Simulation summary

gaseous InMe(SiH3), name: methyl(silyl)indium / ωB97X-D3(BJ) / net atomic charge of indium in the Hirshfeld scheme: 0.32 e / Hirshfeld partial charge on the methyl (Me) ligand: -0.19 e / silyl group charge (Hirshfeld): -0.12 e / Hirshfeld spin density on In: 0.69 / spin population on the CH₃ ligand from Hirshfeld analysis: 0.12 / Hirshfeld spin population on the SiH₃ ligand: 0.19
gaseous In(CF3)⁻, doublet, anion of: (trifluoromethyl)indium / ωB97X-D3(BJ) / net atomic charge of indium in the Hirshfeld scheme: -0.43 e / net Hirshfeld charge on the CF3 ligand: -0.57 e / Hirshfeld spin density on In: 0.92 / Hirshfeld spin on the CF3 fragment: 0.07
gaseous In(vinyl)2⁺, singlet, cation of: divinylindium / ωB97X-D3(BJ) / net atomic charge of indium in the Hirshfeld scheme: 0.93 e / Hirshfeld charge on each vinyl ligand: 0.03 e
gaseous InMe2(PH3)⁺, singlet, cation of: dimethyl(phosphine)indium / ωB97X-D3(BJ) / net atomic charge of indium in the Hirshfeld scheme: 0.72 e / net charge on each methyl ligand from Hirshfeld population analysis: -0.05 e / phosphine ligand charge (Hirshfeld): 0.37 e
gaseous In(NMe2)2⁺, singlet, cation of: bis(dimethylamido)indium / ωB97X-D3(BJ) (remark: a ground state's spin is unsure) / net atomic charge of indium in the Hirshfeld scheme: 0.90 e / Hirshfeld group charge per coordinated dimethylamide: 0.05 e
gaseous InH3(OMe2)⁻, doublet, in loosely held pieces, anion of: (dimethyl ether)trihydridoindium / ωB97X-D3(BJ) / net atomic charge of indium in the Hirshfeld scheme: -0.23 e / Hirshfeld spin density on In: 0.82
gaseous In(NCO)⁺, doublet, cation of: (isocyanato)indium / ωB97X-D3(BJ) / net atomic charge of indium in the Hirshfeld scheme: 0.82 e / Hirshfeld charge on the isocyanato ligand: 0.17 e / Hirshfeld spin density on In: 0.01 / Hirshfeld spin population on the isocyanato ligand: 0.99
gaseous In(OH)3, name: trihydroxoindium / ωB97X-D3(BJ) / net atomic charge of indium in the Hirshfeld scheme: 0.83 e / Hirshfeld (stockholder) charge on each hydroxo group: -0.28 e
gaseous InF3(thf)⁺, doublet, rearranged, cation of: trifluoro(tetrahydrofuran)indium / ωB97X-D3(BJ) / net atomic charge of indium in the Hirshfeld scheme: 0.95 e / algebraically smallest Hirshfeld charge of an individual fluorine atom: -0.30 e / most positive Hirshfeld charge on a single F atom: -0.07 e / Hirshfeld spin density on In: 0.01 / Hirshfeld spin density on each fluorine atom: 0.00
gaseous In(CH2Ph)Cl2, name: (benzyl)dichloroindium / ωB97X-D3(BJ) / net atomic charge of indium in the Hirshfeld scheme: 0.61 e / Hirshfeld charge on the benzyl ligand: -0.06 e / per-atom Cl Hirshfeld charge: -0.28 e
gaseous InCl2(NH2)⁻, doublet, anion of: amidodichloroindium / ωB97X-D3(BJ) / net atomic charge of indium in the Hirshfeld scheme: 0.25 e / per-atom Cl Hirshfeld charge: -0.45 e / Hirshfeld charge on the NH2 ligand: -0.35 e / Hirshfeld spin density on In: 0.71 / Hirshfeld spin density on each chlorine atom: 0.09 / spin population of the amido fragment from Hirshfeld analysis: 0.11
gaseous InI, name: indium monoiodide / ωB97X-D3(BJ) / net atomic charge of indium in the Hirshfeld scheme: 0.30 e / net atomic charge of iodine in the Hirshfeld scheme: -0.30 e